Task: estimate the rev-vdW-DF2 result for CH₃O adsorbed on Mo(321) already carrying 6.3 Br adatoms per square nanometre (surface cell area 1.11 nm²).
Answer: shortest bond from adsorbate O to surface Mo 2.05 Å, C-H bond length within the adsorbate 1.10 Å and C-O bond length within the adsorbate 1.43 Å

Task: estimate the r2SCAN on HSE06 geometries result for the C_O–Kᵢ pair in low quartz (SiO₂) (charge +1, spin 1, about C1 symmetry, nucleus: O with 2 Si at 1.61 to 1.62 Å, 2.71 Å from the atom with the most spin) (remark: in a test radical the isotropic part was over 25% off the all-electron value).
Answer: isotropic ¹⁷O hyperfine coupling a -10.2 MHz and axial ¹⁷O hyperfine coupling b (A∥ = a + 2b) -3.55 MHz

Q: What does PBEsol ΔSCF on r2SCAN+rVV10 geometries give for a C atom (in C12H35HfN4; bonded to 3 H and N; one of 4 alike) of reacted Hf(NEtMe)4 (turned into C12H35HfN4 (with H3 from the slab, on O)) on O/TiN(111) (1 ML in bulk-continuation N sites, 1/3 of the O present as OH) (adsorbed at an areal density of 0.62/nm²) (remark: not checked against measurements; an idealized termination; other products may be lower; the hole is probably overscreened in this small cell)?
A: The core-level C 1s binding-energy shift (relative to C bonded to 3 H and N in gaseous Hf(NEtMe)4, a mean over 4 such atoms, after adding the adsorbate-free surface's work function) is -0.33 eV.

Q: What does DD-r2SCAN give for the F_C–Si_C pair in 4H-SiC (lowest formation energy configuration for each q) (remark: not checked against measurements)?
A: The relaxation volume (charge 0) is 20.5 Å³, the slope of the formation energy with tensile biaxial strain in the (001) plane (charge 0) is -316 meV/%, the slope of the formation energy with tensile strain under uniaxial stress along [100] (charge 0, minimum over orientations) is -209 meV/% and the slope of the formation energy with tensile strain under uniaxial stress along [100] (charge 0, maximum over orientations) is 14 meV/%.

Q: What does r2SCAN+rVV10 on rescaled rev-vdW-DF2 geometries give for B diffusion toward the bulk at the (100) face of Ni in its ferromagnetic state (from the most stable adsorbed state of B to its most stable absorbed state at depth ≤ 2.15 Å, at 1.8 atoms/nm²) (remark: not checked against measurements)?
A: The overall barrier (without zero-point energy) is 1.01 eV.

Task: estimate the HSE06 result for Ga_i near the a-HfO₂/a-In₃GaZn₂O₈ interface (3.5 Å into the amorphous HfO2 from interface 1, bonded to 5 O at charge +3, bonded to 1 Hf + 3 O at charge +1) (remark: one site in one model).
Answer: net spin moment (charge state +2) 1 μB, length of the Ga atom's shortest bond, to O (charge state +2) 1.953 Å, intrinsic atomic orbital (IAO) charge of the Ga atom (charge state +2) 0.65 e and largest Hirshfeld spin of one atom, on Ga (charge state +2) 0.39 μB

Q: What does rev-vdW-DF2//r2SCAN+rVV10 give for the reaction OH* + N2H4 → NHNH2* + H2O (surface group's replacement) on hydroxylated wurtzite ZnO(0001) surface with a bridging OH density of 5.6 nm⁻² (1.08 nm² surface cell) (remark: not checked against measurements; the polar slab has an unscreened field; the product isn't quite the equation's)?
A: The reaction energy (from the separated reactants to the separated products) is -0.29 eV, the reaction energy (from the separated reactants to the adsorbed products, before desorption) is -1.29 eV and the desorption energy of the gaseous product is 1.00 eV.

Task: estimate the r2SCAN+rVV10 result for the reaction O-H* + Pt(MeCp)Me3 → O-Pt(MeCp)Me2* + CH4 (first ligand exchange) on hydroxylated α-Al₂O₃(0001), with 15.3 bridging OH per nm² (1.37 nm² supercell).
Answer: length of the new Pt-O bond in the product 2.23 Å

Q: What does HSE06 give for the Ga_Ge–N_Ge pair in diamond-cubic Ge (at the measured lattice, charge -1, spin 1/2, about C3v symmetry, nucleus: Ge with 4 Ge at 2.45 to 2.47 Å, 6.36 Å from the atom with the most spin, mean of 6 alike) (remark: the cell is far too small for this state; sensitive to the k-mesh)?
A: The net spin on the atom (in its Voronoi cell) is 0.012 electrons, the net s spin on the atom (in its PAW sphere) is 0.004 electrons and the net p spin on the atom (in its PAW sphere) is 0.003 electrons.

Q: What does collision-limit rate theory on r2SCAN-D4//ωB97X-D3(BJ) give for the gas-phase ligand-exchange reaction TiH₃Cl + AlH₃ → TiH₄ + AlH₂Cl (remark: not checked against measurements; no saddle was found, and the real rate may be far lower; the pair may be trapped as a complex)?
A: The log10 of an upper bound on the rate constant in cm³ molecule⁻¹ s⁻¹ (100 °C, high-pressure limit) is -17.5, the log10 of an upper bound on the rate constant in cm³ molecule⁻¹ s⁻¹ (200 °C, high-pressure limit) is -15.7, the log10 of an upper bound on the rate constant in cm³ molecule⁻¹ s⁻¹ (300 °C, high-pressure limit) is -14.6 and the log10 of an upper bound on the rate constant in cm³ molecule⁻¹ s⁻¹ (400 °C, high-pressure limit) is -13.8.

Task: estimate the PBEsol ΔSCF on r2SCAN+rVV10 geometries result for a Cl atom (in Cl3OW; bonded to W, and to Co of the surface) of reacted WOCl4 (split into Cl3OW (on Co) and Cl (on Co)) on Co(0001) (clean surface) (adsorbed at an areal density of 1.19/nm²) (remark: its lab check passed, but had no case like this; other products may be lower).
Answer: core-level Cl 2p3/2 binding energy (from the Fermi level, calibrated to one measured line) 198.90 eV

Task: estimate the rev-vdW-DF2 on r2SCAN+rVV10 geometries result for the reaction Si-O + H2S → Si-SH + H-O of one molecule with one Si-O bond in carbon-bridged OSG (SiCOH) with bridging CH₂:O = 1:3 (model Si₃₂C₁₆O₄₈H₃₂) (arithmetic mean across 3 typical bonds) (remark: the same calculation in r2SCAN+rVV10 missed its lab check on reaction energies; the glass is a bond-switching model; at some sites the attacked bond doesn't fully break).
Answer: reaction energy (from the free gas and the empty glass, negative if favourable) 1.57 eV

Q: What does r2SCAN give for polar orthorhombic (Pca21) Hf₀.₇₅Zr₀.₂₅O₂ with Gd on 12.5% of the cation sites and compensating vacancies on 3.12% of the O sites (zero pressure, single Hf₂₁Zr₇Gd₄O₆₂ SQS realization, uniform (no nucleation or domain walls) switching through the tetragonal phase) (remark: the same calculation in r2SCAN+rVV10 missed its lab check; real films switch at far lower fields)?
A: The intrinsic coercive field from the path's steepest slope (forward) is 9.2 MV/cm and the intrinsic coercive field from the path's steepest slope (backward) is 2.4 MV/cm.

Q: What does rev-vdW-DF2 give for the band of the rock of NH2 bonded to two Hf (2 modes per cell) at the reacting site after the step N-H* + HfCl4 → N-HfCl3* + HCl on aminated monoclinic HfO2(001), with 3.8 bridging NH2 and 3.8 bridging OH per nm² (1.1 nm² cell) (remark: not checked against measurements; the product may have lower forms; less sure, as it couples to atoms that were held)?
A: The infrared intensity (per cell, field normal to the surface) is 0.4 km/mol.

Task: estimate the r2SCAN result for an O atom (bonded to 2 In and 1 Ga; 2.44 Å from the defect) at interstitial H (charge +1; as a hydroxyl; nearest metals Ga at 2.4 Å, Ga at 2.5 Å, Ga at 3.2 Å, Ga at 3.2 Å and In at 3.5 Å) in amorphous oxide with a metal composition of In:Ga:Zn = 2:3:1 (remark: not checked against measurements; a learned potential made the glass; includes a lasting rearrangement of the glass; without the cell's charged background, about 0.2 eV higher per unit of positive charge; with the core hole its sign may differ).
Answer: initial-state O 1s binding-energy shift (relative to its element's mean in the defect-free film) -0.04 eV and initial-state O 1s binding-energy shift (relative to the same atom without the defect) 0.18 eV

Task: estimate the PBEsol result for a single Ru adatom on monolayer MoTe2 (remark: the same calculation in r2SCAN+rVV10 missed its lab check on barriers; the adatom is metastable, as it's lower once it enters or rearranges the surface).
Answer: hopping diffusion barrier in the easiest direction 1.047 eV

Q: What does ωB97M-V/C-PCM//B3LYP-D4 give for Si(CH₃)₃–NHSiH₃ + H2O (aqueous Si–N cleavage assisted by NH₃, SiCN cluster model) (extra explicit waters: 3, etchant: 1 M, mechanism: associative) (remark: this method missed its lab check; the change with temperature is unreliable; ωB97M-V's Si-N barriers are far below those from measured etch rates)?
A: The log10 of the Eyring rate per bond in s⁻¹ (80 °C, 1 mol/L of etchant) is -7.6.

Task: estimate the r2SCAN+rVV10 on rescaled r2SCAN geometries result for a Clᵢ center in TaSi₂ in P6₂22, No. 180 (p(HCl) = p(H₂) = 1 bar, assuming no compound formation) (remark: not checked against measurements).
Answer: log10 of the solubility in Cl atoms per host atom (100 °C) -106.6, log10 of the solubility in Cl atoms per host atom (400 °C) -61.3 and log10 of the solubility in Cl atoms per host atom (800 °C) -40.2

Q: What does r2SCAN + transition-state theory with a kT/h prefactor give for an O vacancy near the Al₂O₃/cation-terminated In₀.₅Ga₀.₅As(001) interface (1.0 Å into the amorphous Al2O3 from interface 1, the upper cation-terminated (001) face of In0.5Ga0.5As against Al2O3, total charge 0, reaction: the O vacancy + H2 → 2 H on its cations) (remark: one path at one site in one model; not checked against measurements)?
A: The log10 of the zero-point-corrected forward rate per second (at 125 °C) is 9.6, the log10 of the zero-point-corrected forward rate per second (at 400 °C) is 11.2, the log10 of the zero-point-corrected reverse rate per second (at 125 °C) is -7.7 and the log10 of the zero-point-corrected reverse rate per second (at 400 °C) is 1.0.

Task: estimate the r2SCAN+rVV10//rev-vdW-DF2 result for Co(Me-amd)2 adsorbed on Si-terminated CoSi2(111) precovered with 2.7 N(CH3)2 per nm² (1.49 nm² cell, Me-amd: N,N'-dimethylacetamidinate) (remark: the same calculation in rev-vdW-DF2 missed its lab check on clean surfaces; an adsorbed state may be short-lived; may be bound too weakly, as this method favours another spin).
Answer: adsorption energy (negative if bound) -3.11 eV and change in adsorption energy from the clean surface (positive if weaker) 1.10 eV

Q: What does r2SCAN give for an O atom (bonded to 4 In; 3.48 Å from the defect) at interstitial H (charge +1; as a hydroxyl; nearest metals In at 2.6 Å, In at 2.6 Å, In at 2.6 Å, In at 2.7 Å and In at 2.8 Å) in amorphous form of In₂O₃ (remark: not checked against measurements; a learned potential made the glass; without the cell's charged background, about 0.2 eV higher per unit of positive charge; with the core hole its sign may differ)?
A: The initial-state O 1s binding-energy shift (relative to its element's mean in the defect-free film) is -0.53 eV and the initial-state O 1s binding-energy shift (relative to the same atom without the defect) is 0.10 eV.

Q: What does HSE06 give for the P_N–Fᵢ pair in wurtzite GaN (net magnetization 1 μB (q = 0), 0 μB (q = -1)) (remark: one charge is never the lowest (negative U); such values missed their lab check)?
A: The emission width at 0 K (electron capture at charge 0) is 0.53 eV and the emission width at 0 K (hole capture at charge -1) is 0.37 eV.

Task: estimate the ωB97X-D3(BJ) result for gaseous W(CO)5(py)⁺ (doublet, cation of: pentacarbonyl(pyridine)tungsten).
Answer: Hirshfeld charge on the W atom 0.17 e, least positive Hirshfeld charge on one carbonyl ligand 0.07 e, most positive Hirshfeld charge on one carbonyl ligand 0.09 e, Hirshfeld charge on the pyridine ligand 0.39 e, Hirshfeld spin population on the W atom 0.62 and lowest Hirshfeld spin population on one carbonyl ligand 0.05

Task: estimate the r2SCAN on r2SCAN+rVV10 geometries result for a C atom (bonded to H, 2 C and Zr; one of 5 alike) of intact adsorbed ZrCp(NMe2)3 on bare GaAs(110) surface (adsorbed at an areal density of 0.74/nm²).
Answer: Bader charge of C (ground state) -0.21 e, Bader charge of C (with the core hole, counting its charge) -1.30 e, adsorbate's gain of Bader electrons with the core hole (which overstates the charge transfer) 0.14 and range of the initial-state C 1s shifts over the like atoms (highest less lowest) 0.10 eV

Q: What does rev-vdW-DF2 give for an ordered monolayer of C6H6O (R-OH → RO* + H*, R = phenyl, H* on a surface anion) on clean β-Ga₂O₃ (010) surface (2.91 molecules per square nanometre, with 2 in the computational cell)?
A: The mean number of bonds to the surface is 1.5 per molecule, the mean bond length from the molecule's O to the surface's Ga is 1.90 Å and the bond length from the molecule's C to the surface's Ga is 2.19 Å.

Task: estimate the DD-PBE0 on HSE06 geometries result for the Cl_O–Ga_Zr pair in m-ZrO₂ (charge +1, spin 1/2, on the O site with 3 Zr at a mean 2.09 Å, about C1 symmetry, nucleus: O with 2 Zr at 2.05 to 2.11 Å and 1 O at 2.26 Å, with the most spin) (remark: this charge is never the stable one).
Answer: isotropic ¹⁷O hyperfine coupling a -48.2 MHz, axial ¹⁷O hyperfine coupling b (A∥ = a + 2b) -98.0 MHz, quadrupole coupling eQVzz/h of ¹⁷O -10.9 MHz and net spin on the atom (in its Voronoi cell) 0.626 electrons

Task: estimate the LAK on r2SCAN geometries result for a Ga atom (bonded to 5 O; 2.67 Å from the defect) at interstitial H (charge -1; as a hydroxyl; nearest metals Zn at 2.6 Å, Ga at 2.7 Å, In at 2.7 Å, In at 2.7 Å and Zn at 3.1 Å) in amorphous oxide with a metal composition of In:Ga:Zn = 2:1:1 (remark: such values missed their lab check; a learned potential made the glass; it may ionize in a larger cell; metals trap two of the electrons, and in HSE06 such forms are almost never as stable as charge +1).
Answer: quadrupole coupling C_Q of ⁷¹Ga 14.7 MHz

Task: estimate the r2SCAN result for diffusion of the pair of substitutional P and a vacancy on Ti sites along the (113) twin boundary in C54 TiSi2 (with a the shortest axis and c the longest) (remark: not checked against measurements; a lower path may exist).
Answer: migration barrier (along [1-10]) 3.62 eV

Task: estimate the RPBE//r2SCAN+rVV10 result for the reaction Sn(dmae)2* + F* + Hdmae(g) → Sn(dmae)3* + HF(g) (dmae = 2-dimethylaminoethoxide) at a top Sn atom (originally bonded to 6 F) on SnF4(001) (1.65 nm² cell) (remark: not checked against measurements; a state may be metastable; crowded by its periodic images).
Answer: reaction energy of the ligand's uptake 0.65 eV

Q: What does rev-vdW-DF2 give for the overall reaction ZrCl₄(g) + (4/3) Si₃H₈(g) = ZrSi₂(s) + 2 SiCl₂(g) + (16/3) H₂(g) (remark: this method missed its lab check, putting depositions too far uphill)?
A: The electronic reaction energy is 2.46 eV, the reaction free energy with each gas at 1 bar (200 °C) is -0.43 eV, the reaction free energy with each gas at 1 bar (300 °C) is -0.97 eV and the reaction free energy with each gas at 1 bar (400 °C) is -1.51 eV.

Q: What does LAK on r2SCAN geometries give for an O atom (neighbours Ga at 1.83 Å (which has 3 O), In at 2.05 Å (4 O), In at 2.15 Å (6 O); 3.7 Å from the defect) at an O vacancy holding one H (charge 0; as H on metal; the missing O was bonded to 2 In and 1 Ga; nearest metals In at 2.0 Å, In at 2.1 Å, Ga at 2.2 Å, Ga at 3.4 Å and In at 3.5 Å) in amorphous phase of InGaZnO₄ (270 K/ps quench) (remark: not checked against measurements; a learned potential made the glass; the structure isn't a minimum in HSE06; this form is never the stable one in HSE06)?
A: The isotropic ¹⁷O hyperfine coupling is -51.5 MHz, the principal ¹⁷O hyperfine value (smallest in size) is -36.6 MHz, the principal ¹⁷O hyperfine value (middle in size) is -37.0 MHz and the principal ¹⁷O hyperfine value (largest in size) is -80.9 MHz.

Task: estimate the HSE06 result for Ge on Si's site next to Zn on Si's site in diamond cubic Si in Fd-3m (net spin 1 μB at charge -1 and 0 μB at charge -2) (remark: such values missed their lab check).
Answer: emission width at 0 K (electron capture at charge -1) 0.16 eV